DFT results

r²SCAN+rVV10 on rescaled PBEsol geometries run on hexagonal Ru (No. 194), atomic sulfur adsorbed on the (0001) surface, bulk-terminated stepped (011̄9) surface with alternating A- and B-type steps (B: close-packed, triangular microfacet), average terrace width 10.5 Å, S at the step in an fcc hollow, coordinated to 1 terrace and 2 step-edge Ru atoms, one S per 8.1 Å of step length (remark: not checked against measurements) finished: ΔE vs. lowest-energy terrace site = -0.07 eV
harmonic transition-state theory on RPBE//rev-vdW-DF2 run on elementary step Al(C₂H₅)₃* + RuCl₄* → Al(C₂H₅)₃Cl* + RuCl₃* on Al/Ru-terminated RuAl(110) (remark: close to its periodic image, so may depend on the cell's size; the path's real top is probably higher; only an estimate, as no saddle converged; further bonds break past the saddle) finished: 200 °C forward rate constant per site at unit coverages, log10(k/s⁻¹) = -12.2, 300 °C forward rate constant per site at unit coverages, log10(k/s⁻¹) = -7.8, 400 °C forward rate constant per site at unit coverages, log10(k/s⁻¹) = -4.8
rev-vdW-DF2 run on Si(100)-(2×1)-H phase with all dimers doubly occupied as H–Si–Si–H, band of the bend of CH bonded to two C and Si (mixed with the bend of CH bonded to two C; C-C stretch of CH bonded to two C; the highest in wavenumber of 3 such; one mode per cell) at the reacting site after the step Si-H* + CoCp2 → Si-C5H5* + CoH(C5H5), 1.2 nm² surface cell (remark: the product may have lower forms) finished: harm. freq. = 1198 cm^-1
rev-vdW-DF2 run on gaseous B3N9Cl6 (SMILES N#[N+]N1[B-](Cl)(Cl)N([N+]#N)[B-](Cl)(Cl)N([N+]#N)[B-]1(Cl)Cl), from the crystal with space group P21/c, 4 formula units per primitive cell finished: μ = 0.74 D, lowest harmonic frequency ω_min = 5 cm^-1, mean r(B–Cl) = 1.817 Å, mean r(B–N) = 1.599 Å
rev-vdW-DF2//r²SCAN+rVV10 run on clean GaSb(110) surface, reaction Bi(CH3)3(g) → Bi(CH3)2* + CH3* (dissociative adsorption; Bi(CH3)2 goes to the Sb atom and CH3 to the Ga atom) at two bonded surface atoms (bare Ga and bare Sb), 1.58 nm² supercell (remark: not checked against measurements) finished: adsorption energy before reaction (negative if bound) = -0.68 eV, reaction energy ΔE, separated reactants → product = -1.29 eV
r²SCAN ΔSCF run on TaN(001)/amorphous Al₂O₃/TaN(001) with an excess of 4.8 O atoms nm⁻², Ta atom (bonded to 1 O at 2.02 Å and 5 N at 2.14 to 2.34 Å; bonded to the added O; 4.3 Å into the electrode from the electrode's other outer plane) at interstitial O (3.3 Å into the electrode from the electrode's outer plane) in a stack (remark: atoms' shifts narrowly missed their lab check; one small model of the interface; the stack has a lower, rebuilt form; includes a wider rearrangement of the stack) finished: EB^F(Ta 4f, solid) − EB^V(Ta 4f, TaF₅ gas) = -11.80 eV, shift in the tantalum 4f binding energy from its average in the interior of the electrode in the structure without the defect = -0.06 eV
harmonic transition-state theory on RPBE//rev-vdW-DF2 run on SiH₂I₂* → SiH₂I* + I* on the Si-terminated tetragonal MoSi₂(112) surface with 4.0 PF₃/nm² preadsorbed, supercell area of 1.24 nm² (remark: the layer has a lower arrangement that the search missed; the surface itself rearranges; counts from the reactant's rearranged layer; the top may be too high, as its layer is in a higher form than the reactant's; the search may have missed a lower arrangement of the layer; any barrier to entering the layer is left out; only an estimate, as no saddle converged) finished: log10(reaction probability per collision from the gas) at 300 °C, site blocking by the layer ignored = -15.7
r²SCAN on HSE06 geometries run on wurtzite GaN (P63mc), In on Ga's site next to a vacancy of Ga, charge -1, spin 1, about Cs symmetry, nucleus: In with 4 N at 2.04 to 2.19 Å, part of the defect, 4.57 Å from the atom with the most spin (remark: the isotropic part lacks core polarization) finished: isotropic hyperfine coupling constant a_iso for ¹¹⁵In = -27.2 MHz, b(¹¹⁵In) (A∥ = a + 2b) = 1.37 MHz
HSE06 on r²SCAN+rVV10 geometries run on antipolar orthorhombic (Pbca) HfO2 with Nd on 6.25% of the cation sites and compensating vacancies on 1.56% of the O sites, clamped to the polar phase's (111) plane at -2% biaxial strain, in its own lowest orientation, one quasi-random Hf30Nd2O63 cell (remark: not checked against measurements; 4f levels left out) finished: calculated band-gap energy (counting any defect levels) = 4.91 eV
r²SCAN+rVV10 run on a shorted capacitor of wurtzite Al0.67Sc0.33N (0001) between Ti-ended TiN(111) electrodes, 8 cation planes thick, ordered alloy with zigzag chains of the rarer cation, rock-salt TiN strained to fit the film, abrupt single-domain model, with 1 N removed and 1 O added for each outermost cation at its top interface, polarized toward the top interface, planes counted from the interface that the polarization points away from (remark: not checked against measurements; the electrode is strained by up to 5.6%) finished: average cation Bader charge in cation layer 1 = 2.14 e, average cation Bader charge in cation layer 2 = 2.23 e, average cation Bader charge in cation layer 3 = 2.23 e, average cation Bader charge in cation layer 4 = 2.23 e, average cation Bader charge in cation layer 5 = 2.23 e, average cation Bader charge in cation layer 6 = 2.23 e
PBEsol at r²SCAN's lattice run on HfZrO4 (Pc), W on Hf's site next to interstitial H, polar orthorhombic phase, Hf and Zr in alternate (001) planes, charge -2, C1 symmetry finished: bond length r(H–W) in the defect centre = 1.724 Å
DFT-HSE06 run on alpha-Al₂O₃, Niᵢ defect, charge -1, spin 1/2, about C1 symmetry, nucleus: O with 4 Al at 1.79 to 2.15 Å, 2.72 Å from the atom with the most spin (remark: this charge is never the stable one) finished: Fermi contact hyperfine coupling a_iso of ¹⁷O = -81.7 MHz, anisotropic part b of the ¹⁷O hyperfine interaction (A∥ = a_iso + 2b) = -3.56 MHz, CQ(¹⁷O) = 1.59 MHz, asymmetry parameter η = 0.22, ∫(ρ↑ − ρ↓) dV over the atom's Voronoi cell = 0.031 electrons, atomic s spin population ρs (PAW sphere) = 0.008 electrons
r²SCAN+rVV10//rev-vdW-DF2 run on Hacac adsorbed on Al/Cu-terminated θ-CuAl2(101), Hacac: acetylacetone (enol) (remark: the same calculation in rev-vdW-DF2 missed its lab check on binding energies) finished: harmonic-oscillator adsorption free energy at 10 Pa, 200 °C = 0.01 eV, harmonic-oscillator adsorption free energy at 10 Pa, 300 °C = 0.30 eV, harmonic-oscillator adsorption free energy at 10 Pa, 400 °C = 0.59 eV
optB88-vdW//rev-vdW-DF2 run on the reaction AlH(CH3)2* → AlH(CH3)* + CH3* on Al/Co-terminated CoAl(110) precovered with 6.6 Cl per nm², 0.91 nm² cell (remark: this method puts whole depositions too far uphill; a bond is so stretched that an adsorbate may be little more than its pieces; an adsorbed state may be short-lived) finished: surface reaction energy ΔE, each adsorbate in its own cell = -0.09 eV
r²SCAN+rVV10//rev-vdW-DF2 run on dissociation of adsorbed SiCl₂F₂ into adsorbed SiClF₂ and Cl on Ni/Si-terminated NiSi(010) (b < a < c setting) (remark: not checked against measurements) finished: surface reaction energy ΔE, each adsorbate in its own cell = -1.25 eV
TASK run on silicon vacancy close to the Si(001)/Al₂O₃ interface, 0.2 Å into the Si from interface 1, the upper (001) face of Si against Al2O3, at a site bonded to 2 O + 2 Si (remark: one site in one model; one charge is only metastable; includes a wider rearrangement of the stack; the carrier is trapped on other atoms nearby; its rebonding leaves an atom further out short of a bond; the same calculation in HSE06 missed its lab check) finished: 0/-2 CTL with respect to the VBM of Si = 1.65 eV
DFT-r2SCAN run on amorphous mixed oxide of indium, gallium and zinc in the atomic proportions 5:1:3, O atom (bonded to 4 In; 2.62 Å from the defect) at an O vacancy (charge +2; the missing O was bonded to 3 In and 1 Zn; nearest metals Zn at 2.2 Å, In at 2.4 Å, In at 2.5 Å, In at 2.6 Å and In at 3.0 Å) (remark: such values missed their lab check; a learned potential made the glass) finished: nuclear quadrupole coupling constant C_Q of ¹⁷O = 3.18 MHz, electric field gradient asymmetry parameter = 0.79
HISS run on Si dangling bond with three O back-bonds plus an added F atom near the interface between SiO₂ and Si(001), model 2, 2.6 angstroms inside the SiO₂ (amorphous) from interface 1 (remark: one site in one model; shallow levels aren't counted; a lower structure may be missing) finished: equilibrium charge state for any Fermi level position in the Si gap = 0.00 e
HSE06 on r²SCAN geometries run on cubic C (No. 227), O substituting for C at the 30° Shockley partial, Burgers vector 1/6⟨112⟩, line along ⟨110⟩, glide plane (111), core structure: glide set, with its core atoms paired along the line, one defect per 10.1 Å of line (remark: the same calculation in r2SCAN missed its lab check in Si) finished: dislocation binding energy of the defect with charge 0, positive if attractive = 3.34 eV, dislocation binding energy of the defect with charge +1, positive if attractive = 3.05 eV, dislocation binding energy of the defect with charge -1, positive if attractive = 3.91 eV
LAK on r²SCAN geometries run on amorphous InZnO_x (In/Zn = 5/1), Zn atom (bonded to 4 O; 2.38 Å from the defect) at interstitial H (charge +1; as a hydroxyl; nearest metals Zn at 2.4 Å, In at 2.7 Å, In at 2.8 Å, In at 3.0 Å and In at 3.5 Å) (remark: such values missed their lab check; a learned potential made the glass; the sign means little, as η is near 1) finished: C_Q(⁶⁷Zn) = -16.4 MHz
PBEsol ΔSCF on r²SCAN geometries run on wurtzite AlN (No. 186), Va_N–Zn_Al, charge -2, atom: N with 3 Al at 1.83 to 1.86 Å and 1 Zn at 2.08 Å, 2.1 Å from the defect (remark: such values missed their lab check) finished: ΔBE(N 1s) vs. defect-free bulk = -1.69 eV
DFT-r2SCAN run on amorphous GaZnO_x (Ga/Zn = 1/1), O atom (bonded to 1 Ga and 3 Zn; 3.36 Å from the defect) at interstitial H (charge -1; as a hydroxyl; nearest metals Ga at 2.5 Å, Zn at 2.6 Å, Zn at 2.8 Å, Zn at 2.8 Å and Ga at 3.1 Å) (remark: not checked against measurements; a learned potential made the glass; metals trap two of the electrons; includes a lasting rearrangement of the glass; without the cell's charged background, about 0.2 eV higher per unit of positive charge; with the core hole its sign may differ) finished: initial-state contribution to the O 1s binding energy shift from the average over O atoms in the defect-free film = -0.13 eV, initial-state O 1s core-level binding energy shift relative to the same atom in the defect-free structure = -0.73 eV
r²SCAN+rVV10 run on monoclinic Hf₀.₅Zr₀.₅O₂, space group P21/c, anion-doped with carbon (1.56% of anion sites) and containing 1.56% compensating oxygen vacancies, 0 GPa, Hf₁₆Zr₁₆CO₆₂ quasirandom supercell, single configuration finished: monoclinic angle β = 99.4 degrees, volume per cation = 34.83 Å^3
DFT-HSE06 run on polar orthorhombic HfO₂ (No. 29), Hᵢ–N_O, charge +1, spin 1/2, on the O site with 3 Hf at a mean 2.10 Å, about C1 symmetry, nucleus: N with 1 H at 1.02 Å and 3 Hf at 2.13 to 2.49 Å, part of the defect and with the most spin (remark: this charge is never the stable one; the electron may be partly the host's own; the sign means little, as η is near 1) finished: ¹⁴N nuclear quadrupole coupling constant = -4.44 MHz, asymmetry parameter η = 0.96
rev-vdW-DF2//r²SCAN+rVV10 run on (0001) surface of InN, hydrogen-terminated away from the reaction site, reaction SiH3* + H* → SiH4(g) (recombinative desorption) at two neighbouring top atoms (In-SiH3 and In-H), 0.75 ML H coverage, 1.30 nm² surface cell (remark: not checked against measurements; its electronic state is in doubt) finished: E_rxn, adsorbed final state, no desorption = 0.52 eV, energy needed to release the adsorbed product into the gas phase = 0.31 eV
ωB97X-D3(BJ) run on gaseous BBr2F finished: μ = 0.29 D
r²SCAN with semicore states run on amorphous InZnO_x (In/Zn = 2/1), O atom (bonded to 1 In and 2 Zn at 1.90 to 2.13 Å), pristine structure from quench run 3 (remark: such values missed their lab check; a learned potential made the glass) finished: nuclear quadrupole coupling constant C_Q of ¹⁷O = 4.25 MHz
transition-state theory with Eckart tunneling on r²SCAN-D4//ωB97X-D3(BJ) run on the gas-phase protolysis GeCl2F2 + HF → GeClF3 + HCl (remark: the same calculation in ωB97M-V missed its lab check on rates) finished: log10 k at 100 °C (high-pressure limit, k in cm³ molecule⁻¹ s⁻¹) = -23.7, log10 k at 200 °C (high-pressure limit, k in cm³ molecule⁻¹ s⁻¹) = -21.5, log10 k at 300 °C (high-pressure limit, k in cm³ molecule⁻¹ s⁻¹) = -20.0, log10 k at 400 °C (high-pressure limit, k in cm³ molecule⁻¹ s⁻¹) = -18.9
DFT-PBEsol run on Ru substituting for Co at the Σ5 (310)[001] symmetric tilt grain boundary in fluorite CoSi2, one solute atom per 0.89 nm² (remark: not checked against measurements) finished: minimum segregation energy over all sites, relative to a substitutional site in bulk CoSi₂ (negative if bound) = -1.27 eV
HISS run on β-Si₃N₄ (No. 176), Va_N–C_Si, 3-fold Si-coordinated N site, mean distance 1.73 Å, total magnetic moment 1 μB for q = +2 and 0 μB for q = +1 (remark: one charge is never the lowest (negative U); such values missed their lab check) finished: emission FWHM at 0 K for electron capture in charge state +2 = 0.68 eV
r²SCAN-D4/SMD//B3LYP-D4 run on cleavage of the Sc–O bond by H₂O₂ (O–O bond retained) in water for the Sc(OH)F(H₂O)-OSc(OH)₂(H₂O) cluster model of Sc₂O₃, 3 additional explicit H₂O, etchant at 1 mol L⁻¹, path starting with binding of the new group at the metal center (remark: this method missed its lab check; in ωB97M-V/SMD it lies below a neighboring minimum, so is no barrier from that side; includes the metal's uptake of water; the metal may hold too few waters; forms with a further bridge, which can be much lower, were left out) finished: ΔG‡(TS2, H transfer) measured from the separated reactants at 25 °C = -93.9 kJ mol⁻¹
transition-state theory on PBEsol with r²SCAN+rVV10's prefactor run on Ta/1T-ZrS₂ monolayer (single adatom) (remark: the same calculation in r2SCAN+rVV10 missed its lab check on barriers) finished: hopping rate per path in the easiest direction at 25 °C = 2.3e-05 s⁻¹, hopping rate per path in the easiest direction at 100 °C = 0.069 s⁻¹, hopping rate per path in the easiest direction at 250 °C = 620 s⁻¹, hopping rate per path in the easiest direction at 400 °C = 96000 s⁻¹